Computed values

(110) face of molybdenum with a half monolayer of atomic oxygen adsorbed in threefold hollow positions (2×1 periodicity), HfCl4 adsorbed on a full inhibitor layer of (dimethylamino)trimethylsilane (bound by SiMe3(NMe2) → SiC3H9* + C2H6N*; 1.1 per nm²), less one molecule per cell,, 1.82 nm² cell | r2SCAN+rVV10 (remark: not checked against measurements) | molecular adsorption energy (negative if bound): -2.59 eV
a-Ta$_{2}$O$_{5}$ with a surface OH coverage of 4.7 per nm², reaction Ru(cymene)(chd) → Ru(cymene)* + chd (Ru(cymene)(chd) = (1,3-cyclohexadiene)(p-cymene)ruthenium), 1.27 nm² cell, gas at 10 Pa | transition-state theory on rev-vdW-DF2//r2SCAN+rVV10 (remark: this method missed its lab check on sticking probabilities; a lower path may exist; one patch of a glass that a learned potential made; the slab has a lower form; with estimated vibrations) | log10 of the rate constant of the reaction from the adsorbed state in s⁻¹ (250 °C): -10.5
amorphous TiO2 with 4.1 OH per nm², carrying the product of O-H* + MoOCl4 → O-MoOCl3* + HCl, reaction MoOCl3* + H2 → MoHCl3(OH)*, 1.46 nm² cell, gas at 10 Pa | transition-state theory on rev-vdW-DF2//r2SCAN+rVV10 (remark: not checked against measurements; one patch of a glass that a learned potential made; the product can fall back, so it assumes a further step that takes 1 s; with estimated vibrations) | log10 of the net rate per site in s⁻¹, ignoring competing reactions (150 °C): -18.8 | log10 of the net rate per site in s⁻¹, ignoring competing reactions (250 °C): -17.2 | log10 of the net rate per site in s⁻¹, ignoring competing reactions (350 °C): -16.1 | log10 of the net rate per site in s⁻¹, ignoring competing reactions (450 °C): -15.2
W (110), bare, (diisopropylamino)silane adsorbed on a full inhibitor layer of aniline (bound by aniline → C6H6N* + ½ H2; 2.7 per nm²), less one molecule per cell,, 1.48 nm² cell | rev-vdW-DF2//r2SCAN+rVV10 (remark: not checked against measurements) | molecular adsorption energy (negative if bound): -3.33 eV
amorphous Al$_{2}$O$_{3}$ bearing 7.2 fluorine atoms per square nanometer, reaction [C5H15NSi]* + HfCl4 → [C5H15NSi]·HfCl4 at a full inhibitor layer of (dimethylamino)trimethylsilane (bound by SiMe3(NMe2) → SiMe3(NMe2)*; 0.9 per nm²), 1.11 nm² cell | optB88-vdW//r2SCAN+rVV10 (remark: not checked against measurements; one patch of a glass that a learned potential made; the slab has a lower form) | transition-state energy (relative to the separated reactants): 1.10 eV | activation barrier (from the adsorbed state): 2.51 eV | reaction energy (from the separated reactants to the adsorbed products): 0.25 eV | reaction energy (from the separated reactants to the separated products): 1.28 eV
a-HfO$_{2}$ with a surface OH coverage of 6.7 per nm², reaction Ge2H6 → GeH2(GeH3)* + H*, 1.19 nm² cell | optB88-vdW//r2SCAN+rVV10 (remark: r2SCAN+rVV10 missed its lab check on barriers; one patch of a glass that a learned potential made; other bonds change too) | activation barrier (from the adsorbed state): 1.48 eV | transition-state energy (relative to the separated reactants): 0.79 eV
a-SiO$_{2}$ with a surface OH coverage of 4.1 per nm², reaction CoCp(CO)2 → Co(C5H5)(CO)* + CO (CoCp(CO)2 = dicarbonyl(cyclopentadienyl)cobalt) at a full inhibitor layer of (dimethylamino)trimethylsilane (bound by SiMe3(NMe2) + H* → SiC3H9* + C2H7N; 2.8 per nm²), less one molecule per cell,, 1.45 nm² cell, gas at 10 Pa | transition-state theory on rev-vdW-DF2//r2SCAN+rVV10 (remark: not checked against measurements; no saddle was found; one patch of a glass that a learned potential made; the products lie above the transition state; the slab has a lower form; with estimated vibrations) | log10 of the reaction probability per collision (250 °C): -19.9
Cu (111), bare, reaction Hf(OiPr)4 → C12H27HfO4* + H* (by C-H scission; Hf(OiPr)4 = tetraisopropoxohafnium) at a full inhibitor layer of acetic acid (bound by AcOH → C2H3O2* + ½ H2; 6.7 per nm²), 1.48 nm² cell, gas at 10 Pa | transition-state theory on optB88-vdW//r2SCAN+rVV10 (remark: not checked against measurements; a product has no bond to the surface, and might desorb; the inhibitors move aside, over an unknown barrier; with estimated vibrations) | log10 of the reverse rate constant in s⁻¹ (250 °C): 4.7